Calculated properties

crystal  space group  system  functional  mean electronic dielectric constant ε∞  mean long-wavelength refractive index
NaBrF2  P63/mmc  at 8 GPa  HLE16  2.225  1.492